Calculated properties

Q: What does transition-state theory on rev-vdW-DF2//r²SCAN+rVV10 (no better than guessing on published processes) give for the initial uptake of tricarbonyl(trimethylenemethane)ruthenium after the inhibitor trimethoxy(propyl)silane (100 Pa; a full layer wherever it stays) on TiN(111) having a complete layer of O at the next N positions with H on one O in three, as against amorphous SiO2 with 4.1 OH/nm² (precursor partial pressure 10 Pa) (remark: this method missed its lab check on sticking probabilities; first steps on ideal surfaces, not a film's selectivity; one patch of a glass that a learned potential made; the limits are for a further step that takes 1 s or no time; the reference surface relaxed to a lower form; the slab has a lower form; this approach missed its lab check on selectivity)?
A: The lower bound on log10 of the oxidized TiN:SiO2 uptake-rate ratio at 250 °C is -6.4, the lower bound on log10 of the oxidized TiN:SiO2 uptake-rate ratio at 350 °C is -7.0, the upper limit of the base-10 logarithm of the uptake rate on oxidised TiN relative to SiO2 at 250 °C is -4.0 and the upper limit of the base-10 logarithm of the uptake rate on oxidised TiN relative to SiO2 at 350 °C is -0.8.